With rev-vdW-DF2, we obtain for the reaction NH2* + O* → NH* + OH* on Al/Cu-terminated θ-CuAl2(101) (remark: not checked against measurements) a Δ_rE for separately adsorbed species of 0.74 eV.
With DFT (r2SCAN), we obtain for an O atom (bonded to 2 In and 2 Zn; 3.85 Å from the defect) at an O vacancy holding one H (charge +1; as H on metal; the missing O was bonded to 1 In and 3 Zn; nearest metals In at 1.8 Å, Zn at 2.1 Å, Zn at 2.3 Å, Zn at 3.1 Å and Zn at 3.3 Å) in amorphous In-Zn oxide (In:Zn = 1:1) (remark: not checked against measurements; a learned potential made the glass; includes a lasting rearrangement of the glass; without the cell's charged background, about 0.2 eV higher per unit of positive charge; with the core hole its sign may differ) an O 1s XPS binding energy shift (initial-state approximation) referenced to the mean of all O sites in the defect-free film of -0.21 eV and an initial-state contribution to the O 1s binding energy shift, referenced to the same atom with no defect present of 0.01 eV.
Calculations on B on O's site in MgO in Fm-3m (neutral, 3 unpaired electrons, 1e20 defects/cm³) with HSE06 (partly with r²SCAN force constants) + T-matrix and Boltzmann transport (remark: the same calculation in r2SCAN missed its lab check; leaves out scattering by the defect's spin or reorientation) yield an average inverse relaxation time for phonon-defect scattering at 2 THz (mass term only) of 0.0037 ns⁻¹, an average inverse relaxation time for phonon-defect scattering at 3 THz (mass term only) of 0.018 ns⁻¹, an average inverse relaxation time for phonon-defect scattering at 4 THz (mass term only) of 0.051 ns⁻¹, an average inverse relaxation time for phonon-defect scattering at 6 THz (mass term only) of 0.20 ns⁻¹, an average inverse relaxation time for phonon-defect scattering at 8 THz (mass term only) of 0.28 ns⁻¹ and an average inverse relaxation time for phonon-defect scattering at 12 THz (mass term only) of 10 ns⁻¹.
Calculations on an isolated Al adatom on Nb(110) with RPBE (remark: the same calculation in r2SCAN+rVV10 missed its lab check on barriers) yield a ΔE_hop, easy direction of 0.274 eV.